DFT results

the reaction CH3CH2C(O)CCHCCHCH* → CH3CH2C(O)CCHC* + C2H2* on Mo(110) was studied in harmonic transition-state theory on optB88-vdW//rev-vdW-DF2 (remark: the same calculation in rev-vdW-DF2 missed its lab check on barriers; the barrier may be too low, as DFT didn't follow the whole path), where its base-10 logarithm of the forward reaction rate constant in s⁻¹ at 200 °C equals 6.8, its base-10 logarithm of the forward reaction rate constant in s⁻¹ at 300 °C equals 7.9, its base-10 logarithm of the forward reaction rate constant in s⁻¹ at 400 °C equals 8.7 and its common logarithm of the rate constant of the back reaction in s⁻¹ per site, at 300 °C and unit coverages equals 2.3.
the surface step CHC(CF3)O* + O* → CC(CF3)O* + OH* on the (0001) face of ruthenium was studied in harmonic transition-state theory on r2SCAN+rVV10//rev-vdW-DF2 (remark: the same calculation in rev-vdW-DF2 missed its lab check on barriers), where its log10 of the forward rate coefficient in s⁻¹ per surface site at 200 °C, for unit coverages of the reactants equals -3.6, its log10 of the forward rate coefficient in s⁻¹ per surface site at 300 °C, for unit coverages of the reactants equals -0.6, its log10 of the forward rate coefficient in s⁻¹ per surface site at 400 °C, for unit coverages of the reactants equals 1.5 and its common logarithm of the rate constant of the back reaction in s⁻¹ per site, at 300 °C and unit coverages equals 4.2.
the loss of one H atom from adsorbed SiHF3 to the Ir(211) surface, leaving SiF3* and H* was studied in harmonic transition-state theory on optB88-vdW//rev-vdW-DF2 (remark: the same calculation in rev-vdW-DF2 missed its lab check on barriers; it probably has a faster way to split; DFT didn't follow the whole path), where its base-10 logarithm of the forward reaction rate constant in s⁻¹ at 200 °C equals 4.6, its base-10 logarithm of the forward reaction rate constant in s⁻¹ at 300 °C equals 5.9, its base-10 logarithm of the forward reaction rate constant in s⁻¹ at 400 °C equals 6.7, its common logarithm of the rate constant of the back reaction in s⁻¹ per site, at 300 °C and unit coverages equals -8.5 and its log10 of the reactive sticking probability at 300 °C equals -6.5.
Within harmonic transition-state theory on r2SCAN+rVV10//rev-vdW-DF2, the loss of one H atom from adsorbed CH2CH to the Rh(111) surface, leaving C2H2* and H* (remark: the same calculation in rev-vdW-DF2 missed its lab check on barriers; the slab's lower magnetic state isn't used) is found to have a base-10 logarithm of the forward reaction rate constant in s⁻¹ at 200 °C of 11.4, a base-10 logarithm of the forward reaction rate constant in s⁻¹ at 300 °C of 11.7, a base-10 logarithm of the forward reaction rate constant in s⁻¹ at 400 °C of 11.9 and a common logarithm of the rate constant of the back reaction in s⁻¹ per site, at 300 °C and unit coverages of 7.0.